formula & space group & case & method & remark & result \\
\hline
amorphous In-Ga oxide (In:Ga = 1:2) & - & Ga atom (bonded to 4 O; 3.69 Å from the defect) at an O vacancy (charge +2; the missing O was bonded to 3 Ga; nearest metals Ga at 2.0 Å, Ga at 2.1 Å, Ga at 2.2 Å, In at 3.2 Å and Ga at 3.7 Å) & r²SCAN & such values missed their lab check; a learned potential made the glass; includes a lasting rearrangement of the glass & NQCC C_Q for Ga-71 -20.9 MHz; electric-field-gradient (EFG) asymmetry η 0.38 \\
a layer of atomic F on the Pt(111) surface & - & 4.2 F atoms/nm² & RPBE on rescaled rev-vdW-DF2 geometries & the same calculation in rev-vdW-DF2 missed its lab check on pure metals & reaction energy per F atom for HF(g) → F* + ½ H₂(g), negative if exothermic 0.95 eV \\
gas-phase reaction Ru(C2H5)Cp(CO)2 + Si(OH)(NH2)3 → Ru(OSi(NH2)3)Cp(CO)2 + C2H6 & - & second reactant: a molecular model of a silanol on nitride; surface modeled: silicon nitride & PBE0-D3(BJ)//ωB97X-D3(BJ) & not checked against measurements; another of the model's groups binds in the highest saddle, which may lie too low & activation enthalpy ΔH‡ at 298 K for the singlet pathway from isolated reactants 137.4 kJ/mol \\
clean anatase TiO₂(101) surface & - & surface O atom (bonded to 2 Ti, and to Ta of the adsorbate; 0.1 Å above the adsorbate-free surface's top heavy atom) beside intact adsorbed TaCl5, areal coverage of 0.86 per square nanometer & r²SCAN ΔSCF on r²SCAN+rVV10 geometries & its lab check passed, but had no case like this & binding energy Eb of the oxygen 1s level with respect to the vacuum level of the surface without adsorbates (calibrated to one measured line) 536.17 eV; XPS chemical shift of O 1s from the substrate component 0.59 eV; initial-state contribution to the O 1s core-level shift relative to the substrate peak 0.41 eV; final-state contribution to the O 1s core-level shift relative to the substrate peak 0.18 eV \\
reaction NiH(tmeda)Cl* → Ni(tmeda)Cl* + H* on Al-terminated Ni2Al3(10-11) & - & tmeda: tetramethylethylenediamine & optB88-vdW//rev-vdW-DF2 & the same calculation in rev-vdW-DF2 missed its lab check & activation energy from the adsorbed reactant 0.49 eV \\
sinoite (Si₂N₂O) & - & B-O pair (B_{Si}–O_{N}), minimum-energy configuration at every charge state & r²SCAN & the pair may not be bound; not checked against measurements & charge-state transition level (2−/0) referenced to the VBM 5.07 eV; pressure coefficient of the (0/-2) charge transition level with respect to the valence band edge 30 meV/GPa; pressure derivative of the (0/-2) level depth below the conduction-band minimum 37 meV/GPa \\
Pd₂Si & #189 & Mo dopant on a Si site (Mo_{Si}), most favorable crystallographically distinct site & optB86b-vdW on r²SCAN geometries & not checked against measurements & Mo impurity formation energy, referenced to bulk Mo and bulk Si 3.41 eV \\
gaseous BF2(NH2) & - & name: aminodifluoroborane & binary-encounter-Bethe (BEB) theory on G0W0 levels//ωB97X-D3(BJ) & not checked against measurements & electron energy at the ionization cross section maximum 102 eV \\
decomposition of TaI₅* to TaI₄* + I* over silicon-terminated TaSi₂(101̄2) with preadsorbed chlorine (7.9 atoms/nm²) & - & in-plane cell area 1.53 nm² & harmonic transition-state theory on r²SCAN+rVV10//rev-vdW-DF2 & the same calculation in rev-vdW-DF2 missed its lab check on clean surfaces' barriers; the surface itself rearranges; counts from the reactant's rearranged layer; the top may be too high, as its layer is in a higher form than the reactant's; may include a further rebuilding of the surface; any barrier to entering the layer is left out; only an estimate, as no saddle converged; may be too fast, as any rise to the separated fragments isn't counted & log10(sr) at 300 °C, with sr the reactive sticking coefficient without blocking by the layer -8.4 \\
a shorted capacitor of tetragonal (P4mm) PbZr0.5Ti0.5O3 (001) between Ru(0001) electrodes & - & 11 cation planes thick, ending in (Zr,Ti)O2, ordered alloy, hcp Ru strained to fit the film, abrupt single-domain model & PBEsol on r²SCAN+rVV10 geometries & not checked against measurements & out-of-plane electric field in the film (negative when opposite to the polarization) -1.1 MV/cm \\
monoclinic HfO₂ & - & Nb-Sc pair (Nb_{Hf}–Sc_{Hf}), charge -1, spin 1/2, about C1 symmetry, nucleus: Hf with 7 O at 2.05 to 2.25 Å, 3.4 Å from the atom with the most spin & PBEsol on HSE06 geometries & - & local spin population from Voronoi analysis 0.013 electrons \\
La-substituted rutile TiO₂ (8-f.u. supercell, 2 La_Ti, 1 oxygen vacancy) & - & lowest-energy config. found, fully strained (101) epi film on SnO₂, SG P1, ideal rutile a, b, c axes & r²SCAN+rVV10 & not checked against measurements; the rutile cell is probably only metastable; the rutile cell is partly reconstructed; for one orientation of the dopants; the film keeps a shear from its dopants' order; undoped rutile TiO2 comes out much too soft; includes local shifts around the defects & formal-charge ionic polarization 11.8 μC/cm² \\
amorphous oxide with a metal composition of In:Ga:Zn = 1:3:6 & - & O atom (bonded to 1 Ga and 3 Zn; 2.79 Å from the defect) at an O vacancy holding one H (charge -1; as H on metal; the missing O was bonded to 1 In, 1 Ga and 2 Zn; nearest metals Zn at 1.9 Å, Zn at 2.0 Å, Ga at 2.0 Å, In at 2.2 Å and Zn at 2.8 Å) & r²SCAN & such values missed their lab check; a learned potential made the glass; it may ionize in a larger cell; metals trap two of the electrons, and in HSE06 such forms are almost never as stable as charge +1 & oxygen-17 quadrupolar coupling C_Q 3.24 MHz; electric-field-gradient (EFG) asymmetry η 0.40 \\
amorphous In-Ga-Zn oxide (In:Ga:Zn = 2:1:3) & - & O atom (bonded to 2 Ga and 1 Zn at 1.86 to 1.95 Å), defect-free, quenched sample 7 & r²SCAN with semicore states & such values missed their lab check; a learned potential made the glass & oxygen-17 quadrupolar coupling C_Q 3.66 MHz \\
amorphous oxide with a metal composition of In:Ga:Zn = 2:1:2 & - & O atom (bonded to 2 Ga and 1 Zn; 3.03 Å from the defect) at interstitial H (charge -1; as a hydroxyl; nearest metals Ga at 2.3 Å, Ga at 2.5 Å, Ga at 2.6 Å, Zn at 2.6 Å and In at 2.6 Å) & r²SCAN & such values missed their lab check; a learned potential made the glass; metals trap two of the electrons, and in HSE06 such forms are almost never as stable as charge +1; includes a lasting rearrangement of the glass & oxygen-17 quadrupolar coupling C_Q 5.42 MHz; electric-field-gradient (EFG) asymmetry η 0.25 \\
p(2×2) asymmetric-dimer reconstruction of clean Ge(100) & - & C atom (in C6H18HfN3; bonded to 3 H and N; C-N 1.46 Å; one of 4 alike) of the adsorbed product of the step Hf(NMe2)3* → Hf(NMe2)2* + NMe2* (earlier: Hf(NMe2)4 dissociates at its bond to NMe2), areal coverage of 0.78 per square nanometer & HSE06 ΔSCF on r²SCAN+rVV10 geometries & not checked against measurements; the product may have lower forms & carbon 1s core-electron binding-energy shift relative to C bonded to 3 H and N in gaseous Hf(NMe2)4, averaged over 8 such atoms 0.37 eV \\
(001)-oriented polar orthorhombic Hf₀.₅Zr₀.₅O₂ (space group Pca2_1) between short-circuited titanium-terminated TiN(111) electrodes & - & 8 cation planes thick, ordered alloy, rock-salt TiN strained to fit the film, abrupt single-domain model, polarization counted from cubic fluorite, with Hf in place of all the outermost cations at its top interface & LDA on r²SCAN+rVV10 geometries & not checked against measurements; such voltages were far off in lab checks, mostly with the wrong sign & built-in voltage (ΦBn,top − ΦBn,bottom)/q at D = 0 0.25 V \\
reaction N₂H₄* → 2 NH₂* on Ru(101̄5) precovered with 1.8 (EtCp) per nm² & - & in-plane cell area 1.69 nm² & RPBE//rev-vdW-DF2 & the clean surface's cell may differ in width & difference in gas-referenced transition-state energy between the covered and clean surfaces (covered − clean) 0.56 eV \\
GaN(101̄0) with Ga–F and N–H capping, one per top atom, after 6.1 N per nm² have each given way to 3 F & - & reaction N(surface) + 3/2 F2(g) → 3 F(surface) + 1/2 N2(g), surface area of 0.99 nm² per cell & HSE06//r²SCAN+rVV10 & not checked against measurements & mean ΔE_rxn from zero up to this coverage -9.03 eV \\
clean ZrN(100) surface & - & ordered monolayer of the thiol C6H6S (R-SH → RS* + ½ H2, R = phenyl), 3.82 molecules/nm², 2 per cell & rev-vdW-DF2 & this kind of calculation missed its lab check; such changes were mostly too negative & work function difference (coated minus uncoated) 0.96 eV \\
bare amorphous Al2O3 & - & F atom (in F5W; bonded to W; one of 3 alike) of reacted WF6 (split into F5W (on Al and O) and F (on Al)), coverage 0.90 per nm² & HSE06 ΔSCF on r²SCAN+rVV10 geometries & its lab check passed, but had no case like this; one small patch, and a learned potential made the glass; other products may be lower; less sure, as electrons probably drifted into a level that the hole pulls down & binding energy Eb of the fluorine 1s level with respect to the vacuum level of the surface without adsorbates (calibrated to one measured line) 692.05 eV \\
clean Cu₂O(111) & - & surface O atom (bonded to 2 Cu, and to Si of the adsorbate; 0.3 Å above the adsorbate-free surface's top heavy atom) beside reacted SiH3(NiPr2) (split into C6H16NSi (on Cu and O) and H (on Cu)), areal coverage of 0.81 per square nanometer & PBEsol ΔSCF on r²SCAN+rVV10 geometries & its lab check passed, but had no case like this; another termination may be more stable; the surface is metastable, as it has a lower form; includes a rearrangement of the slab; other products may be lower & binding energy Eb of the oxygen 1s level with respect to the vacuum level of the surface without adsorbates (calibrated to one measured line) 536.39 eV; XPS chemical shift of O 1s from the substrate component 0.38 eV \\
HCN on the Al/Cu-terminated (101) facet of the θ phase of CuAl₂ & - & - & detailed balance with unit sticking on r²SCAN+rVV10//rev-vdW-DF2 & the same calculation in rev-vdW-DF2 missed its lab check on binding energies & log10 of the rate constant for desorption in s⁻¹ at 200 °C 1.0; log10 of the rate constant for desorption in s⁻¹ at 300 °C 3.8; log10 of the rate constant for desorption in s⁻¹ at 400 °C 5.7 \\
reaction of Si(OH)₃-OH with water, assisted by H₂SO₄, that cleaves its Si-O bond in aqueous solution & - & extra explicit H2O: 3, etchant: 1 mol/L, preassociated, mechanism: associative & ωB97M-V/SMD//B3LYP-D4 & this method missed its lab check & gas-phase electronic contribution to ΔG‡ at 25 °C -99.4 kJ/mol; continuum solvation contribution to ΔG‡ at 25 °C 90.5 kJ/mol; contribution of the zero-point energy change to the free energy of activation at 25 °C 13.8 kJ/mol; finite-temperature enthalpy correction to the Gibbs free energy barrier (without ZPVE) at 25 °C -3.0 kJ/mol; entropic contribution (−TΔS‡) to the Gibbs free energy of activation at 25 °C 58.7 kJ/mol \\